{"formula": "Ti4Fe3Pd", "sg": "P4/mmm", "case": "Mn on the Fe site (site 1 of 3), 1/12 substitution", "xc": "PBEsol", "substitutional energy [eV]": -0.13}
{"formula": "La4Ni3Sb8", "sg": "Fmm2", "case": "Ga on the Sb site (site 3 of 3), 1/16 substitution", "xc": "r2SCAN", "substitutional energy [eV]": 0.73}
{"formula": "SrLaPd2As2", "sg": "P-3m1", "case": "K substituting for Sr, 1 in 4", "xc": "r2SCAN", "substitutional energy [eV]": 1.99}
{"formula": "Pb7S2Se5", "sg": "C2/m", "case": "Bi on the S site, 1/6 substitution", "xc": "HSE06", "remark": "doubtful: it includes the strain energy of another functional's geometry", "substitutional energy [eV]": 2.40}
{"formula": "Nb5As4", "sg": "I4/m", "case": "Ti on the Nb site (12-fold site), 1/15 substitution", "xc": "r2SCAN", "substitutional energy [eV]": -0.11}
{"formula": "CaCu2P2", "sg": "I4/mmm", "case": "Cl on the P site, 1/18 substitution", "xc": "PET-MAD-S 1.6 (machine-learned potential)", "substitutional energy [eV]": -0.28}
{"formula": "SrAu6Ga4", "sg": "P-6m2", "case": "Cd on the Ga site (9-fold site), 1/12 substitution", "xc": "MACE-MPA-0 (machine-learned potential)", "substitutional energy [eV]": 0.27}
{"formula": "SrMg2H6", "sg": "P-31m", "case": "Au on the Mg site, 1/6 substitution", "xc": "AM05", "remark": "doubtful: it includes the strain energy of another functional's geometry", "substitutional energy [eV]": 1.98}
{"formula": "silver thiophosphate", "sg": "Pmn21", "case": "Bi on the Ag site (site 1 of 2), 1/12 substitution", "xc": "r2SCAN-L", "remark": "doubtful: it includes the strain energy of another functional's geometry", "substitutional energy [eV]": 0.65}
{"formula": "strontium dialuminate", "sg": "C2/c", "case": "Sc on the Al site (site 2 of 2), 1/8 substitution", "xc": "HSE06", "substitutional energy [eV]": -0.41}
{"formula": "MgCdZn2O4", "sg": "I-4", "case": "Cu on the Cd site, 1/5 substitution", "xc": "r2SCAN+D3(BJ)", "substitutional energy [eV]": 1.67}
{"formula": "pyrite-type platinum diphosphide", "case": "Te on the P site, 1/32 substitution", "xc": "rSCAN", "remark": "doubtful: it includes the strain energy of another functional's geometry", "substitutional energy [eV]": 2.58}
{"formula": "ErCu2In", "sg": "Fm-3m", "case": "Ge on the In site, 1/8 substitution", "xc": "r2SCAN", "substitutional energy [eV]": 0.21}
{"formula": "chalcopyrite CdSnP2", "sg": "I-42d", "case": "Ca substituting for Cd, 1 in 8", "xc": "HSE06", "remark": "doubtful: it includes the strain energy of another functional's geometry", "substitutional energy [eV]": -1.14}
{"formula": "Pt5ZnAs", "sg": "P4/mmm", "case": "Al on the As site, 1/4 substitution", "xc": "MS0", "remark": "doubtful: it includes the strain energy of another functional's geometry", "substitutional energy [eV]": -0.74}
{"formula": "MgIn2SnAs4", "sg": "I-42m", "case": "Ga on the Mg site, 1/4 substitution", "xc": "r2SCAN+SOC", "remark": "doubtful: it includes the strain energy of another functional's geometry", "substitutional energy [eV]": 1.25}
{"formula": "NbRhSi", "sg": "Pnma", "case": "Au on the Rh site, 1/8 substitution", "xc": "r2SCAN", "substitutional energy [eV]": 1.82}
{"formula": "Ta5B2P", "sg": "Fmmm", "case": "Co substituting for Ta (4-fold site), 1 in 20", "xc": "PBEsol", "substitutional energy [eV]": 0.43}
{"formula": "NbSe2", "sg": "P63/mmc", "case": "Ca substituting for Nb (site 2 of 2), 1 in 12", "xc": "r2SCAN", "remark": "doubtful: it includes the strain energy of another functional's geometry", "substitutional energy [eV]": 0.47}
{"formula": "AuInSn", "sg": "P63mc", "case": "Li on the Au site, 1/8 substitution", "xc": "PBEsol", "substitutional energy [eV]": -0.11}
{"formula": "InGa3N4", "sg": "Pmm2", "case": "C on the N site (next to 2 Ga and 2 In), 1/16 substitution", "xc": "rMS-RPBEl", "remark": "doubtful: it includes the strain energy of another functional's geometry", "substitutional energy [eV]": 2.70}
{"formula": "1T-HfS2", "sg": "P-3m1", "case": "Mn substituting for Hf, 1 in 9", "xc": "r2SCAN", "remark": "doubtful: it includes the strain energy of another functional's geometry", "substitutional energy [eV]": 3.60}
{"formula": "copper(I) tetracyanoborate", "sg": "P-43m", "case": "Ti on the Cu site, 1/4 substitution", "xc": "OFR2", "remark": "doubtful: it includes the strain energy of another functional's geometry", "substitutional energy [eV]": -0.39}
{"formula": "Pt2CuAl2", "sg": "P4/mbm", "case": "Fe on the Pt site, 1/12 substitution", "xc": "HSE06", "remark": "doubtful: it includes the strain energy of another functional's geometry", "substitutional energy [eV]": 3.46}
{"formula": "ilmenite-type zinc metastannate", "case": "Nb on the Zn site, 1/8 substitution", "xc": "r2SCAN", "substitutional energy [eV]": 0.03}
{"formula": "Au7AgIn6Sn2", "sg": "Pmm2", "case": "Zn substituting for Sn (next to 2 Ag and 5 Au), 1 in 4", "xc": "SevenNet-l3i5 (machine-learned potential)", "substitutional energy [eV]": -0.11}
{"formula": "zirconium germanate", "sg": "C2/c", "case": "Mn on the Zr site, 1/4 substitution", "xc": "PBEsol", "remark": "doubtful: it relaxed to a cell whose proportions differ from the given one's by over 8%", "substitutional energy [eV]": 7.79}
{"formula": "delafossite copper indium oxide", "case": "Ga on the In site, 1/7 substitution", "xc": "LDA", "remark": "doubtful: it includes the strain energy of another functional's geometry", "substitutional energy [eV]": -0.74}
{"formula": "Ta2VO6", "sg": "P42/mnm", "case": "Ti substituting for Ta, 1 in 8", "xc": "HSE06", "remark": "not the ground state; doubtful: it includes the strain energy of another functional's geometry", "substitutional energy [eV]": -0.43}
{"formula": "Y2IrSi", "sg": "C2", "case": "Ag on the Ir site, 1/7 substitution", "xc": "HSE06", "substitutional energy [eV]": 1.65}
{"formula": "AgCd2GaTe4", "sg": "I-42m", "case": "Al on the Ga site, 1/4 substitution", "xc": "optB88-vdW", "remark": "doubtful: it includes the strain energy of another functional's geometry", "substitutional energy [eV]": -0.58}
{"formula": "D022 VPt3", "sg": "I4/mmm", "case": "Cu on the vanadium site, 1/8 substitution", "xc": "PBEsol", "substitutional energy [eV]": 1.49}